Simulation summary

## Hf1 Pb1 Se4 Tl2 (C2/c), neutral lead antisite on the thallium site (PbTl), 32 atoms/cell
MS0 results
remark: doubtful: the moment doesn't fit the electron count, so bands are partly filled on this k-mesh
theoretical largest energy gap near the Fermi level: 0.545 eV
theoretical highest occupied to lowest unoccupied eigenvalue gap: 0.000 eV

## Ba2 Bi1 Ca1 Na3 Sb2 (Amm2)
LDA results
average electron effective mass: 0.09 m_e